{"formula": "indium gallium oxide (amorphous, 1 In per 1 Ga)", "case": "Ga atom (neighbours O at 1.81, 1.84, 1.88 and 1.89 Å; nearest metal Ga at 3.18 Å; 2.4 Å from the defect) at interstitial H (charge +1; as a hydroxyl; nearest metals Ga at 2.4 Å, Ga at 2.7 Å, In at 2.8 Å, In at 2.8 Å and In at 2.8 Å)", "xc": "r2SCAN ΔSCF", "remark": "not checked against measurements; a learned potential made the glass; without the cell's charged background, about 0.2 eV higher per unit of positive charge", "XPS chemical shift ΔE_b of the Ga 2p level relative to its mean in the defect-free film [eV]": 0.45}
{"formula": "gallium zinc oxide (amorphous, 1 Ga per 1 Zn)", "case": "Ga atom (with a share of the trapped electrons; neighbours O at 1.83, 1.99 and 1.99 Å; nearest metal Zn at 2.52 Å; 3.05 Å from the defect) at interstitial H (charge -1; as a hydroxyl; nearest metals Zn at 2.3 Å, Zn at 2.5 Å, Zn at 2.6 Å, Zn at 2.6 Å and Ga at 2.8 Å)", "xc": "LAK ΔSCF on r2SCAN geometries", "remark": "not checked against measurements; a learned potential made the glass; metals trap two of the electrons; without the cell's charged background, about 0.2 eV higher per unit of positive charge", "XPS chemical shift ΔE_b of the Ga 2p level relative to its mean in the defect-free film [eV]": -0.60}
{"formula": "indium gallium oxide (amorphous, 3 In per 1 Ga)", "case": "Ga atom (neighbours O at 1.84, 1.87, 1.91, 2.01 and 2.10 Å; nearest metal In at 3.04 Å; 2.38 Å from the defect) at an O vacancy (charge +2; the missing O was bonded to 3 In and 1 Ga; nearest metals In at 2.1 Å, Ga at 2.4 Å, In at 2.5 Å, In at 2.7 Å and Ga at 3.3 Å)", "xc": "HSE06 ΔSCF on r2SCAN geometries", "remark": "not checked against measurements; a learned potential made the glass; without the cell's charged background, about 0.2 eV higher per unit of positive charge", "XPS chemical shift ΔE_b of the Ga 2p level relative to its mean in the defect-free film [eV]": 0.15}
{"formula": "gallium zinc oxide (amorphous, 5 Ga per 1 Zn)", "case": "Ga atom (with a share of the trapped electrons; neighbours O at 1.86, 1.93 and 1.93 Å; nearest metal Ga at 2.46 Å; 1.7 Å from the defect) at an O vacancy with one H 2.1 Å away (charge -1; as H on metal; the missing O was bonded to 3 Ga; the metals nearest to the vacant site are Ga at 1.5 Å, Ga at 1.7 Å, Ga at 2.5 Å, Ga at 3.5 Å and Zn at 3.5 Å)", "xc": "HSE06 ΔSCF on r2SCAN geometries", "remark": "not checked against measurements; a learned potential made the glass; metals trap two of the electrons; without the cell's charged background, about 0.2 eV higher per unit of positive charge", "XPS chemical shift ΔE_b of the Ga 2p level relative to its mean in the defect-free film [eV]": -0.77}
{"formula": "amorphous Ga-Zn oxide (Ga:Zn = 1:5)", "case": "Ga atom (with a share of the trapped electrons; neighbours O at 1.87, 1.89 and 1.89 Å; nearest metal Zn at 2.41 Å; 1.49 Å from the defect) at an O vacancy with one H 2.3 Å away (charge -1; as H on metal; the missing O was bonded to 1 Ga and 3 Zn; the metals nearest to the vacant site are Zn at 1.3 Å, Ga at 1.5 Å, Zn at 2.0 Å, Zn at 2.4 Å and Zn at 3.5 Å)", "xc": "r2SCAN ΔSCF", "remark": "not checked against measurements; a learned potential made the glass; metals trap two of the electrons, and in HSE06 such forms are almost never as stable as charge +1; without the cell's charged background, about 0.2 eV higher per unit of positive charge", "XPS chemical shift ΔE_b of the Ga 2p level relative to its mean in the defect-free film [eV]": -0.77}
{"formula": "zinc-blende GaAs", "sg": "F-43m", "case": "Be on Ga's site next to Ga on As's site, charge -1, atom: Ga with 3 Ga at 2.38 Å, part of the defect", "xc": "PBEsol ΔSCF on r2SCAN geometries", "remark": "such values missed their lab check, which had only other elements; one k-point can split like atoms by about 0.3 eV; less sure, as charge may have moved towards the hole", "ΔE_B(Ga 2p) relative to the perfect crystal [eV]": -0.97}
{"formula": "amorphous InGaZnO4 capped with amorphous Al2O3", "case": "Ga atom (bonded to 3 O at 1.77 to 1.80 Å and 1 S at 2.28 Å; bonded to the added S; 1.0 Å into the amorphous InGaZnO4 from the interface) at an O vacancy with added S (charge +2; 1.6 Å into the amorphous InGaZnO4 from the interface) in a stack", "xc": "PBEsol ΔSCF on HSE06 geometries", "remark": "atoms' shifts narrowly missed their lab check; one small model of the interface", "Ga 2p chemical shift from the average binding energy in the bulk-like region of the amorphous InGaZnO4 in the absence of the defect [eV]": 0.19, "initial-state contribution to the Ga 2p core-level shift relative to the mean line position inside defect-free amorphous InGaZnO4 [eV]": 0.32, "final-state relaxation component of the gallium 2p photoemission shift from the average line inside the amorphous InGaZnO4 before the defect is introduced [eV]": -0.13}
{"formula": "amorphous In-Ga-Zn oxide (In:Ga:Zn = 1:4:1)", "case": "Ga atom (neighbours O at 1.86, 1.87 and 1.90 Å; H at 1.55 Å; nearest metal Zn at 2.96 Å; 1.55 Å from the defect) at an O vacancy holding one H (charge +1; as H on metal; the missing O was bonded to 1 In and 3 Ga; nearest metals Ga at 1.9 Å, Ga at 2.1 Å, Ga at 2.5 Å, In at 2.5 Å and Ga at 3.2 Å)", "xc": "LAK ΔSCF on r2SCAN geometries", "remark": "not checked against measurements; a learned potential made the glass; without the cell's charged background, about 0.2 eV higher per unit of positive charge", "XPS chemical shift ΔE_b of the Ga 2p level relative to its mean in the defect-free film [eV]": 0.38}